First-principles data

r2SCAN run on Ag3SnSe3 (space group R-3, no. 148), neutral Ag_Sn, pure-element reservoirs, 28-atom supercell finished: formation energy = 0.69 eV